Calculated properties

1. BaMgPdAl (space group R3m): r²SCAN 450 nm reflectance 27 %, 550 nm reflectance 60 %, 633 nm reflectance 67 %, 650 nm reflectance 67 %
2. BaCuF₄ (space group I4/mcm, no. 140): r2SCAN+U closest Cu–F contact distance 1.89 Å, closest Ba–F contact distance 2.66 Å
3. NaLa(SeO₃)₂ (space group P2₁/c, no. 14): r2SCAN shifted to the HSE06 gap principal refractive index at 589 nm (axis inclined 48° to c) 1.88, nb(589 nm) 1.88, index of refraction at 30° to the a-axis for a wavelength of 589 nm 1.93
4. Cs₂SnBr₂F₄ (space group I4/mmm, no. 139): r2SCAN+rVV10 calculated min. direct gap (incl. SOC) 3.92 eV